Relaxed structures from a DFT study of an O vacancy near the interface of amorphous Hf0.5Zr0.5O2 on amorphous SiO2

They can include metastable forms and reference structures, such as a clean host or a free molecule. Learned potentials proposed many of the starting structures, and made any amorphous part.

A reaction's end (HHf20O149Si35Zr20, charge +1), relaxed in r2SCAN:
225
Lattice="11 0 0 0 11 0 0 0 24.4819" pbc="T T T"
O 7.052 3.655 0.132
Hf 8.023 7.339 0.137
Si 8.028 2.34 0.211
Zr 3.266 10.703 0.272
O 0.769 8.596 0.477
O 1.192 3.271 0.578
O 7.06 1.2 0.926
Hf 4.316 7.551 0.948
O 9.341 2.763 1.105
Zr 10.608 4.657 1.152
O 6.237 7.994 1.279
Hf 10.78 10.188 1.264
O 1.53 0.208 1.356
O 8.701 5.752 1.365
O 9.039 8.661 1.453
Zr 7.303 10.058 1.526
O 3.948 0.815 1.907
O 3.397 9.211 1.923
O 9.132 0.136 2.032
Zr 2.23 2.104 2.098
O 4.21 3.268 2.434
O 0.574 5.925 2.379
O 3.372 6.66 2.505
Hf 5.686 1.877 2.657
O 7.403 2.918 2.945
O 5.843 10.769 2.924
Hf 7.813 4.907 3.031
O 0.235 9.048 3.013
O 0.283 1.671 3.112
Hf 9.308 1.899 3.142
O 9.781 4.143 3.241
Hf 1.657 7.586 3.345
O 1.806 3.67 3.42
O 7.619 9.207 3.406
O 5.871 5.422 3.472
Zr 9.373 8.257 3.547
Zr 3.829 4.914 3.594
Zr 3.676 10.426 3.559
O 2.6 1.056 4.009
O 8.238 6.605 4.114
O 8.285 0.605 4.436
Zr 0.328 4.971 4.427
O 5.479 1.666 4.64
O 10.896 7.062 4.616
O 2.758 8.742 4.576
O 2.164 5.987 4.696
Zr 6.68 10.213 4.898
Hf 1.147 1.988 5.078
O 10.011 2.413 5.263
O 7.52 4.383 5.276
O 4.671 10.234 5.274
O 3.95 3.918 5.369
Zr 6.51 6.286 5.424
O 6.157 8.258 5.457
O 9.337 8.984 5.516
O 4.489 6.356 5.636
O 0.376 0.199 5.838
O 1.308 3.866 5.898
Zr 9.296 0.348 6.179
O 10.132 5.227 6.193
Hf 4.165 8.425 6.236
Hf 4.547 2.208 6.313
Zr 8.835 3.663 6.527
Zr 9.892 7.261 6.521
Hf 2.818 5.223 6.629
O 2.536 1.666 6.669
O 7.371 10.629 6.768
O 7.914 6.588 7.011
O 8.431 1.827 7.224
O 0.6 8.008 7.281
O 2.893 9.823 7.346
Zr 0.923 10.032 7.403
O 4.96 0.615 7.567
O 6.021 2.931 7.566
O 3.229 7.053 7.597
O 9.908 10.428 7.946
O 3.495 3.762 7.981
O 5.136 8.793 8.002
O 1.304 5.499 8.074
Zr 6.838 0.961 8.283
O 0.092 2.925 8.286
O 5.66 5.769 8.389
Zr 1.951 2.256 8.525
O 8.725 4.167 8.591
O 1.133 0.389 8.935
Hf 7.699 6.054 8.972
O 9.725 6.591 9.044
Hf 1.794 7.317 9.049
Hf 4.057 10.433 9.013
Hf 5.167 3.931 9.231
Zr 10.815 4.658 9.225
Hf 4.86 7.435 9.438
O 3.519 1.437 9.588
O 8.515 1.179 9.7
O 3.192 8.687 9.71
O 0.501 8.865 9.695
O 6.116 10.502 9.677
O 6.95 7.657 9.835
Zr 10.23 10.956 9.923
O 6.108 2.258 10.077
H 1.504 3.72 10.166
O 3.374 6.153 10.155
O 6.888 4.67 10.3
Hf 8.075 3.031 10.447
O 0.85 6.109 10.585
O 9.116 9.369 10.725
Zr 10.336 7.662 10.887
O 3.998 3.775 10.965
O 9.892 3.863 10.953
Zr 7.091 9.399 11.054
O 10.731 1.218 11.355
O 5.122 8.388 11.356
O 3.954 10.705 11.365
Hf 4.255 1.781 11.512
Hf 2.5 5.039 11.579
O 8.87 6.648 11.91
O 7.432 10.932 12.239
Si 4.19 9.38 12.262
O 2.562 2.083 12.483
O 8.243 2.401 12.475
Hf 10.351 2.675 12.595
O 0.342 7.846 12.562
O 5.68 1.813 12.894
O 2.94 8.716 13.045
Si 7.169 1.257 13.093
O 0.821 4.245 13.094
O 7.224 8.218 13.068
O 3.365 5.859 13.158
Si 8.357 7.061 13.363
O 5.218 9.802 13.485
Si 1.938 1.522 13.875
O 0.359 1.774 14.012
O 2.197 10.948 13.969
Si 0.051 7.67 14.126
O 7.725 5.843 14.221
Si 6.135 8.702 14.231
O 9.444 7.814 14.309
O 9.639 4.104 14.389
Si 2.329 9.423 14.393
Si 4.272 6.061 14.481
O 5.307 7.342 14.478
O 7.553 0.974 14.639
Si 0.25 4.641 14.592
O 5.054 4.647 14.706
O 0.431 6.222 14.735
O 0.924 8.792 14.876
O 2.77 2.274 15.027
Si 8.365 4.769 15.252
O 7.04 9.433 15.363
O 3.348 9.297 15.64
O 7.194 3.812 15.838
Si 7.686 10.887 15.827
O 3.438 6.307 15.864
O 0.685 3.967 15.979
Si 5.57 3.926 16.071
O 4.926 2.469 16.39
O 9.227 10.926 16.35
Si 3.366 2.031 16.5
O 9.132 5.456 16.484
O 3.046 0.527 16.968
O 0.29 1.49 16.973
O 6.847 0.325 17.128
Si 3.345 9.958 17.117
Si 0.886 2.991 17.263
O 5.06 4.848 17.32
Si 4.178 6.224 17.313
O 2.487 2.95 17.513
O 5.277 7.39 17.548
Si 10.005 0.685 17.568
O 4.779 9.896 17.77
Si 8.913 5.739 18.064
O 2.387 9.094 18.088
O 7.593 6.582 18.248
Si 6.177 10.418 18.272
O 9.133 1.828 18.355
O 3.075 6.484 18.466
O 0.138 3.511 18.607
O 10.178 6.569 18.595
O 7.009 9.07 18.628
Si 6.426 7.557 18.678
O 10.376 10.591 18.705
O 8.682 4.36 18.863
Si 9.661 3.128 19.184
Si 2.589 7.887 19.162
O 5.986 0.299 19.591
O 1.186 7.623 19.848
Si 10.648 7.237 19.982
O 5.906 7.133 20.157
Si 9.886 10.207 20.207
O 3.63 8.349 20.332
O 9.835 8.598 20.33
O 8.422 10.792 20.541
Si 7.008 0.515 20.806
O 9.648 2.89 20.798
O 7.181 2.101 20.963
O 10.433 6.158 21.181
Si 4.728 7.525 21.205
O 10.926 10.876 21.26
Si 8.35 2.856 21.775
O 3.974 6.231 21.826
O 6.327 10.932 22.139
O 7.809 4.322 22.178
O 5.411 8.458 22.363
O 1.038 7.475 22.644
Si 0.423 0.288 22.73
O 0.98 1.828 22.737
Si 10.659 6.56 22.739
O 5.2 4.169 22.843
O 2.597 4.068 22.899
Si 3.878 5.102 23.007
Si 6.114 9.703 23.133
O 1.723 10.233 23.064
O 8.567 2.04 23.179
Si 6.68 4.597 23.319
O 9.421 7.421 23.266
Si 1.95 2.778 23.649
Si 1.608 8.61 23.604
O 6.73 6.136 23.724
O 10.822 5.329 23.789
O 7.487 9.314 23.921
O 10.412 10.946 23.917
O 3.185 8.546 23.98
O 3.05 1.764 24.29
O 3.906 5.88 24.422
O 5.221 10.234 24.396

A reaction's end (HHf20O149Si35Zr20, charge +1), relaxed in r2SCAN:
225
Lattice="11 0 0 0 11 0 0 0 24.4819" pbc="T T T"
O 7.055 3.7 0.109
Hf 8.014 7.363 0.132
Si 8.011 2.38 0.218
Zr 3.272 10.748 0.278
O 0.765 8.651 0.48
O 1.194 3.299 0.576
Hf 4.309 7.583 0.939
O 7.045 1.254 0.951
O 9.323 2.801 1.114
Zr 10.607 4.673 1.164
O 6.228 8.001 1.246
O 1.541 0.257 1.333
Hf 10.779 10.256 1.264
O 9.04 8.722 1.406
O 8.683 5.84 1.459
Zr 7.28 10.101 1.499
O 3.959 0.86 1.918
O 3.379 9.245 1.937
O 9.104 0.162 2.022
Zr 2.229 2.138 2.107
O 0.6 5.947 2.347
O 4.216 3.325 2.478
O 3.393 6.689 2.504
Hf 5.682 1.929 2.731
O 7.396 2.99 2.992
O 0.223 9.102 2.987
O 5.841 10.8 2.953
O 0.254 1.671 3.081
Hf 9.286 1.925 3.135
Hf 7.847 4.976 3.146
O 9.796 4.166 3.251
Hf 1.662 7.646 3.31
O 7.561 9.156 3.335
O 1.764 3.661 3.439
Zr 9.351 8.274 3.46
Zr 3.878 4.982 3.641
O 5.91 5.455 3.596
Zr 3.693 10.465 3.565
O 2.57 1.057 4.001
O 8.297 6.635 4.281
O 8.223 0.617 4.401
Zr 0.346 5.024 4.401
O 10.914 7.133 4.535
O 2.748 8.772 4.578
O 5.394 1.708 4.685
O 2.166 6.028 4.682
Zr 6.692 10.141 4.886
Hf 1.137 2.027 5.064
O 9.994 2.393 5.256
O 4.689 10.208 5.281
O 3.917 3.922 5.385
O 7.574 4.399 5.415
O 9.268 9.08 5.4
O 6.155 8.205 5.495
Zr 6.496 6.229 5.618
O 4.452 6.352 5.62
O 0.324 0.219 5.779
O 1.274 3.905 5.886
Zr 9.241 0.379 6.132
O 10.143 5.305 6.132
Hf 4.152 8.408 6.211
Hf 4.479 2.229 6.392
Zr 9.845 7.329 6.369
Zr 8.963 3.665 6.599
Hf 2.783 5.218 6.624
O 2.466 1.68 6.68
O 7.325 10.647 6.759
O 7.998 6.715 7.075
O 8.372 1.846 7.207
O 0.513 8.101 7.219
O 2.82 9.737 7.424
Zr 0.873 10.145 7.365
O 4.902 0.576 7.59
O 3.239 7.042 7.588
O 5.932 2.913 7.684
O 9.849 10.45 7.91
O 3.463 3.749 7.978
O 1.268 5.575 8.032
O 5.121 8.791 7.988
O 0.05 3.011 8.209
O 5.775 5.775 8.2
Zr 6.786 0.965 8.268
Zr 1.904 2.301 8.608
O 8.688 4.169 8.626
O 1.013 0.459 8.912
Hf 1.698 7.443 8.867
Hf 7.772 6.071 8.989
Hf 4.038 10.353 9.024
O 9.763 6.583 9.221
Hf 5.069 4.059 9.307
Zr 10.893 4.669 9.297
Hf 4.896 7.377 9.392
O 3.437 1.313 9.606
O 8.468 1.225 9.707
O 0.474 8.975 9.666
O 6.093 10.508 9.711
O 6.952 7.656 9.826
O 3.2 8.525 9.757
Zr 10.164 10.968 9.884
O 3.78 5.783 10.047
O 6.006 2.278 10.166
O 6.813 4.724 10.306
Hf 8.016 3.084 10.434
O 1.065 6.279 10.543
O 9.108 9.366 10.727
Zr 10.404 7.715 10.928
O 9.789 3.907 10.992
O 3.892 3.576 11.09
Zr 7.081 9.364 11.067
O 10.829 1.213 11.324
Hf 4.408 1.671 11.423
O 5.134 8.314 11.357
O 3.932 10.609 11.364
Hf 2.529 5.04 11.468
H 1.696 1.359 11.754
O 8.953 6.673 11.956
O 7.451 10.908 12.235
Si 4.197 9.294 12.265
O 2.371 1.668 12.402
O 8.228 2.379 12.46
Hf 10.337 2.68 12.544
O 0.358 7.896 12.641
O 5.678 1.735 12.94
Si 7.193 1.221 13.104
O 0.834 4.122 13.115
O 3.328 5.841 13.127
O 7.258 8.203 13.084
O 2.961 8.657 13.089
Si 8.401 7.061 13.399
O 5.237 9.76 13.462
Si 1.787 1.332 13.955
O 0.239 1.677 14.019
O 2.031 10.785 14.148
O 7.75 5.829 14.224
Si 0.066 7.603 14.188
Si 6.141 8.661 14.228
O 9.623 4.041 14.382
Si 4.252 6.031 14.432
O 5.309 7.298 14.437
O 9.465 7.797 14.387
Si 2.366 9.269 14.481
O 7.591 0.93 14.642
Si 0.239 4.545 14.588
O 5.045 4.623 14.652
O 0.401 6.118 14.708
O 2.762 2.181 14.901
O 1.02 8.58 15.033
Si 8.369 4.735 15.245
O 7.024 9.392 15.374
O 3.461 9.218 15.668
O 7.183 3.786 15.809
O 3.436 6.284 15.828
Si 7.671 10.846 15.835
O 0.66 3.878 15.979
Si 5.561 3.909 16.018
O 4.913 2.446 16.29
Si 3.37 1.98 16.4
O 9.198 10.866 16.395
O 9.132 5.405 16.49
O 3.081 0.475 16.875
O 0.294 1.411 16.981
O 6.784 0.299 17.098
Si 3.37 9.917 17.129
Si 0.887 2.915 17.261
O 5.05 4.821 17.274
Si 4.186 6.21 17.273
O 2.498 2.882 17.429
O 5.294 7.372 17.502
Si 9.999 0.63 17.59
O 4.74 9.879 17.907
Si 8.911 5.702 18.068
O 2.353 9.073 18.058
O 7.576 6.526 18.253
Si 6.18 10.399 18.284
O 9.146 1.788 18.375
O 3.093 6.48 18.434
O 0.173 3.441 18.618
O 10.157 6.556 18.606
Si 6.43 7.541 18.65
O 7.033 9.049 18.583
O 10.374 10.545 18.728
O 8.714 4.322 18.87
Si 2.581 7.871 19.137
Si 9.687 3.088 19.199
O 6.037 0.292 19.596
O 1.19 7.575 19.829
Si 10.65 7.213 19.991
O 5.892 7.159 20.133
Si 9.899 10.185 20.239
O 3.609 8.357 20.306
O 9.858 8.578 20.367
O 8.435 10.759 20.591
Si 7.033 0.515 20.825
O 9.679 2.871 20.815
O 7.216 2.101 20.954
O 10.445 6.144 21.2
Si 4.716 7.552 21.183
O 10.946 10.888 21.259
Si 8.37 2.861 21.78
O 3.968 6.259 21.812
O 7.824 4.332 22.151
O 6.312 10.969 22.153
O 5.393 8.496 22.338
Si 0.437 0.323 22.727
O 0.995 1.862 22.729
O 1.034 7.503 22.657
O 5.208 4.201 22.811
Si 10.656 6.585 22.75
O 2.601 4.104 22.899
Si 3.887 5.132 22.994
Si 6.103 9.724 23.128
O 1.732 10.27 23.063
O 8.563 2.057 23.193
Si 6.691 4.624 23.285
O 9.417 7.451 23.262
Si 1.96 2.811 23.648
Si 1.603 8.649 23.608
O 6.756 6.165 23.674
O 10.797 5.357 23.809
O 7.479 9.334 23.903
O 10.416 10.995 23.908
O 3.181 8.583 23.982
O 3.067 1.802 24.283
O 3.928 5.912 24.407
O 5.231 10.248 24.413

A reaction's end (HHf20O149Si35Zr20, charge +1), relaxed in r2SCAN:
225
Lattice="11 0 0 0 11 0 0 0 24.4819" pbc="T T T"
O 7.046 3.679 0.105
Hf 8.029 7.348 0.107
Si 8.013 2.358 0.19
Zr 3.268 10.713 0.248
O 0.758 8.623 0.448
O 1.196 3.271 0.559
O 7.047 1.224 0.92
Hf 4.328 7.563 0.936
O 9.33 2.785 1.078
Zr 10.616 4.661 1.135
Hf 10.784 10.221 1.238
O 1.551 0.216 1.323
O 6.25 7.985 1.268
O 8.71 5.778 1.356
O 9.046 8.686 1.417
Zr 7.299 10.071 1.501
O 3.962 0.823 1.88
O 3.368 9.201 1.931
O 9.123 0.152 2.002
Zr 2.241 2.108 2.067
O 4.214 3.283 2.441
O 0.6 5.932 2.354
O 3.401 6.672 2.502
Hf 5.691 1.891 2.657
O 7.402 2.949 2.928
O 5.842 10.778 2.913
O 0.284 1.676 3.039
Hf 7.823 4.932 3.016
O 0.248 9.072 2.972
Hf 9.318 1.921 3.103
O 9.789 4.163 3.216
Hf 1.683 7.618 3.309
O 1.789 3.64 3.44
O 7.626 9.221 3.377
O 5.888 5.461 3.458
Zr 9.384 8.272 3.481
Zr 3.684 10.437 3.539
Zr 3.87 4.939 3.603
O 2.606 1.059 3.966
O 8.277 6.622 4.12
O 8.272 0.638 4.401
Zr 0.345 5.011 4.393
O 5.486 1.665 4.644
O 10.932 7.111 4.572
O 2.72 8.768 4.595
O 2.195 5.992 4.676
Zr 6.683 10.227 4.874
Hf 1.176 2.047 5.015
O 10.03 2.422 5.213
O 4.678 10.219 5.249
O 7.499 4.404 5.264
O 3.96 3.907 5.364
Zr 6.543 6.308 5.427
O 6.177 8.27 5.43
O 9.353 9.026 5.443
O 4.529 6.333 5.643
O 0.374 0.212 5.662
O 1.292 3.898 5.904
Zr 9.311 0.363 6.112
O 10.116 5.274 6.092
Hf 4.181 8.397 6.215
Hf 4.571 2.209 6.332
Zr 9.874 7.301 6.44
Zr 8.851 3.687 6.477
O 2.544 1.686 6.62
Hf 2.817 5.186 6.63
O 7.391 10.667 6.744
O 7.936 6.652 7.024
Zr 1.008 10.028 7.137
O 8.541 1.826 7.258
O 0.558 8.002 7.302
O 2.955 9.803 7.289
O 3.137 7.045 7.517
O 4.986 0.612 7.578
O 6.08 2.898 7.603
O 9.981 10.349 7.825
O 3.536 3.703 7.977
O 5.146 8.72 7.984
O 1.294 5.399 8.108
O 10.978 2.82 8.185
Zr 6.896 0.951 8.303
H 10.211 2.265 8.41
O 8.827 4.273 8.434
O 5.661 5.741 8.432
Zr 1.999 2.196 8.55
O 1.172 0.329 8.67
Hf 7.717 6.012 8.978
Hf 1.772 7.324 9.037
Hf 4.101 10.39 8.989
O 9.712 6.573 9.208
Hf 5.21 3.889 9.265
Zr 10.789 4.701 9.272
Hf 4.878 7.41 9.47
O 3.471 1.365 9.581
O 6.142 10.441 9.641
O 8.551 1.116 9.74
O 3.177 8.673 9.662
O 0.476 8.842 9.802
Zr 10.317 10.689 9.807
O 6.94 7.593 9.9
O 3.365 6.159 10.099
O 6.033 2.165 10.152
O 6.978 4.544 10.249
O 0.86 6.116 10.592
Hf 8.015 2.838 10.727
O 9.1 9.302 10.791
O 9.877 3.675 10.905
O 0.098 1.021 10.989
O 3.987 3.758 10.973
Zr 10.331 7.595 11.02
Zr 7.086 9.375 11.095
O 5.095 8.38 11.375
O 3.952 10.685 11.37
Hf 4.207 1.758 11.523
Hf 2.517 5.102 11.59
Hf 0.297 2.682 11.972
O 8.858 6.595 12.007
Si 4.179 9.374 12.297
O 7.285 10.925 12.272
O 2.413 2.012 12.458
O 7.914 2.42 12.603
O 0.374 7.723 12.666
O 5.445 1.675 13.023
O 2.899 8.738 13.048
O 0.974 4.391 13.107
O 7.216 8.214 13.117
Si 6.988 1.214 13.197
O 3.43 5.893 13.157
Si 8.331 7.04 13.449
O 5.187 9.767 13.537
O 0.31 1.889 13.818
Si 1.853 1.474 13.934
O 2.034 10.904 14.038
Si 0.043 7.588 14.233
O 7.653 5.865 14.316
Si 6.117 8.677 14.284
O 9.614 4.185 14.372
O 9.437 7.793 14.372
Si 2.287 9.381 14.425
Si 4.28 6.037 14.516
O 5.301 7.32 14.539
Si 0.204 4.592 14.572
O 7.375 0.903 14.726
O 5.04 4.612 14.732
O 0.411 6.164 14.865
O 2.765 2.209 15.018
O 0.92 8.723 14.959
Si 8.365 4.751 15.267
O 7.004 9.378 15.444
O 3.352 9.289 15.634
O 7.193 3.782 15.861
O 0.668 3.858 15.929
O 3.43 6.273 15.893
Si 7.643 10.838 15.891
Si 5.576 3.894 16.091
O 9.209 10.904 16.331
O 4.924 2.433 16.393
Si 3.368 1.997 16.503
O 9.106 5.427 16.527
O 3.049 0.499 16.986
O 0.293 1.426 16.97
Si 3.346 9.93 17.118
O 6.88 0.272 17.239
Si 0.874 2.941 17.239
O 5.048 4.804 17.346
Si 4.163 6.177 17.344
O 2.477 2.92 17.497
Si 9.986 0.651 17.555
O 5.257 7.343 17.599
O 4.781 9.856 17.766
Si 8.903 5.711 18.094
O 2.381 9.061 18.074
O 9.132 1.807 18.343
O 7.577 6.538 18.309
Si 6.155 10.364 18.339
O 3.051 6.446 18.491
O 0.14 3.472 18.589
O 10.164 6.565 18.604
Si 6.405 7.502 18.729
O 6.975 9.018 18.716
O 10.325 10.552 18.699
O 8.693 4.338 18.909
Si 9.669 3.096 19.18
Si 2.577 7.865 19.16
O 5.922 0.241 19.657
O 1.172 7.636 19.854
Si 10.637 7.234 19.984
O 5.883 7.071 20.206
Si 9.854 10.191 20.209
O 3.625 8.347 20.319
O 9.816 8.585 20.356
O 8.39 10.774 20.564
Si 6.98 0.509 20.829
O 9.657 2.842 20.795
O 7.17 2.098 20.939
O 10.44 6.146 21.18
Si 4.704 7.528 21.216
O 10.909 10.879 21.239
Si 8.346 2.843 21.751
O 3.926 6.262 21.856
O 7.815 4.316 22.146
O 6.312 10.976 22.194
O 5.393 8.486 22.356
O 1.056 7.468 22.637
Si 0.426 0.298 22.698
O 0.99 1.837 22.706
Si 10.673 6.561 22.729
O 5.199 4.192 22.811
O 2.597 4.081 22.897
Si 3.875 5.114 23.012
O 1.726 10.241 23.032
Si 6.108 9.71 23.14
O 8.546 2.035 23.164
Si 6.685 4.611 23.28
O 9.442 7.43 23.258
Si 1.953 2.782 23.626
Si 1.608 8.622 23.583
O 6.745 6.153 23.677
O 10.829 5.33 23.78
O 7.491 9.317 23.902
O 10.421 10.976 23.895
O 3.183 8.561 23.974
O 3.059 1.77 24.263
O 3.925 5.877 24.436
O 5.234 10.204 24.436

A reaction's end (HHf20O149Si35Zr20, charge +1), relaxed in r2SCAN:
225
Lattice="11 0 0 0 11 0 0 0 24.4819" pbc="T T T"
O 7.043 3.664 0.108
Hf 8.022 7.343 0.116
Si 8.016 2.347 0.185
Zr 3.265 10.697 0.249
O 0.756 8.602 0.462
O 1.178 3.267 0.559
O 7.051 1.212 0.912
Hf 4.317 7.548 0.943
O 9.329 2.775 1.078
Zr 10.606 4.66 1.143
O 1.541 0.199 1.332
O 8.7 5.759 1.345
O 6.237 7.987 1.266
Hf 10.777 10.196 1.252
O 9.041 8.665 1.438
Zr 7.306 10.065 1.513
O 3.962 0.815 1.873
O 3.394 9.205 1.92
O 9.122 0.144 2.012
Zr 2.236 2.098 2.055
O 4.198 3.272 2.426
O 0.577 5.927 2.379
O 3.379 6.67 2.514
Hf 5.685 1.884 2.634
O 7.398 2.929 2.923
O 5.853 10.782 2.916
O 0.273 1.683 3.043
Hf 7.807 4.914 3.003
O 0.236 9.053 2.998
Hf 9.306 1.915 3.113
O 9.776 4.157 3.222
Hf 1.661 7.597 3.343
O 1.787 3.64 3.439
O 5.866 5.434 3.448
O 7.628 9.215 3.393
Zr 9.379 8.254 3.529
Zr 3.687 10.43 3.536
Zr 3.84 4.922 3.594
O 2.594 1.048 3.944
O 8.247 6.601 4.096
O 8.287 0.625 4.419
Zr 0.318 4.997 4.427
O 5.49 1.68 4.627
O 10.91 7.085 4.618
O 2.724 8.769 4.591
O 2.174 5.985 4.695
Zr 6.695 10.219 4.888
Hf 1.166 2.047 4.988
O 10.017 2.447 5.236
O 4.691 10.224 5.242
O 7.492 4.386 5.259
O 3.954 3.925 5.369
Zr 6.529 6.293 5.408
O 6.186 8.264 5.442
O 9.331 8.978 5.496
O 4.514 6.347 5.645
O 0.358 0.228 5.661
O 1.3 3.882 5.913
Zr 9.303 0.397 6.151
O 10.116 5.256 6.161
Hf 4.195 8.413 6.223
Hf 4.596 2.233 6.307
Zr 8.819 3.685 6.514
Zr 9.866 7.278 6.533
O 2.571 1.648 6.558
Hf 2.816 5.219 6.642
O 7.385 10.668 6.764
O 7.891 6.589 7.024
Zr 1.01 10.021 7.118
O 8.492 1.841 7.264
O 0.596 8.013 7.29
O 2.958 9.815 7.259
O 4.962 0.648 7.574
O 6.069 2.934 7.607
O 3.203 7.058 7.579
O 9.997 10.361 7.824
O 3.511 3.728 7.981
O 5.147 8.781 7.982
O 1.31 5.48 8.104
Zr 6.866 0.961 8.312
Zr 1.986 2.174 8.414
O 0.175 2.923 8.374
O 8.805 4.247 8.505
O 5.631 5.754 8.472
O 1.236 0.276 8.689
Hf 7.688 6.027 8.999
Hf 1.768 7.341 9.047
Hf 4.042 10.448 8.988
O 9.713 6.623 9.057
Zr 10.776 4.672 9.222
Hf 5.184 3.896 9.28
Hf 4.858 7.462 9.448
O 3.47 1.44 9.609
O 3.164 8.728 9.659
O 6.086 10.484 9.656
O 8.51 1.085 9.752
O 0.467 8.852 9.793
Zr 10.313 10.752 9.791
O 6.928 7.639 9.864
O 6.031 2.2 10.161
O 3.343 6.239 10.178
O 6.952 4.564 10.268
H 1.401 3.633 10.602
O 0.824 6.095 10.568
Hf 8.061 2.875 10.656
O 9.103 9.335 10.756
O 9.905 3.741 10.946
Zr 10.309 7.605 10.948
O 0.079 1.05 11.038
O 3.946 3.809 11.011
Zr 7.082 9.415 11.062
O 5.088 8.426 11.364
O 3.928 10.732 11.405
Hf 4.201 1.79 11.534
Hf 2.537 5.182 11.661
O 8.796 6.6 11.883
Hf 0.245 2.677 12.064
Si 4.17 9.402 12.298
O 7.281 10.909 12.301
O 2.375 2.05 12.468
O 8 2.398 12.534
O 0.358 7.658 12.606
O 5.495 1.73 13.001
O 2.874 8.755 13.022
O 1 4.403 13.145
O 7.186 8.203 13.065
Si 7.032 1.244 13.171
O 3.462 5.962 13.201
Si 8.291 7.009 13.346
O 5.162 9.771 13.561
O 0.301 1.884 13.882
Si 1.862 1.495 13.953
O 2.071 10.932 14.038
O 7.643 5.807 14.2
Si 0.014 7.586 14.172
O 9.403 7.741 14.277
Si 6.143 8.703 14.269
O 9.649 4.199 14.402
Si 2.25 9.392 14.395
Si 0.232 4.628 14.612
Si 4.319 6.074 14.564
O 5.352 7.344 14.601
O 7.423 0.963 14.711
O 5.051 4.633 14.754
O 0.43 6.204 14.877
O 0.839 8.779 14.864
O 2.778 2.238 15.027
Si 8.363 4.78 15.239
O 7.074 9.418 15.384
O 3.272 9.246 15.628
O 7.214 3.801 15.858
O 3.465 6.29 15.938
Si 7.705 10.873 15.854
O 0.696 3.903 15.974
Si 5.598 3.898 16.102
O 9.275 10.929 16.286
O 4.953 2.431 16.385
Si 3.397 1.999 16.505
O 9.043 5.553 16.479
O 3.075 0.495 16.965
O 0.342 1.441 16.968
Si 3.372 9.922 17.089
O 6.97 0.269 17.229
Si 0.916 2.952 17.264
O 5.071 4.791 17.37
Si 4.197 6.172 17.388
Si 10.031 0.656 17.536
O 2.52 2.921 17.51
O 5.305 7.321 17.649
O 4.863 9.852 17.601
Si 8.934 5.738 18.073
O 2.456 9.083 18.115
O 9.171 1.804 18.325
Si 6.184 10.367 18.291
O 7.645 6.571 18.428
O 3.083 6.451 18.532
O 0.186 3.457 18.623
O 10.233 6.54 18.579
O 6.974 9.029 18.747
O 10.36 10.551 18.678
O 8.73 4.326 18.817
Si 6.435 7.506 18.791
Si 9.692 3.095 19.165
Si 2.61 7.876 19.192
O 5.909 0.254 19.598
O 1.19 7.66 19.861
Si 10.658 7.232 19.968
Si 9.858 10.187 20.181
O 5.899 7.069 20.258
O 9.814 8.578 20.311
O 3.647 8.352 20.36
O 8.391 10.781 20.502
Si 6.971 0.495 20.782
O 9.634 2.861 20.78
O 7.155 2.082 20.93
O 10.444 6.151 21.168
O 10.89 10.861 21.244
Si 4.71 7.515 21.259
Si 8.326 2.837 21.741
O 3.916 6.246 21.872
O 7.786 4.306 22.141
O 6.316 10.923 22.135
O 5.394 8.45 22.413
O 1.041 7.465 22.64
Si 0.408 0.279 22.705
O 0.969 1.819 22.711
Si 10.659 6.556 22.725
O 5.183 4.176 22.83
O 2.579 4.065 22.895
Si 3.857 5.096 23.026
O 1.712 10.227 23.039
Si 6.113 9.707 23.142
O 8.541 2.032 23.154
O 9.421 7.421 23.247
Si 6.671 4.6 23.289
Si 1.93 2.771 23.628
Si 1.599 8.609 23.592
O 6.734 6.139 23.695
O 10.816 5.329 23.781
O 7.493 9.324 23.916
O 10.408 10.951 23.905
O 3.176 8.546 23.979
O 3.035 1.763 24.273
O 5.229 10.239 24.411
O 3.9 5.856 24.451
